Q: What does DFT-PBEsol give for tetragonal Fe$_{3}$PtNi in P4mm?
A: The formation energy is -0.04 eV per atom.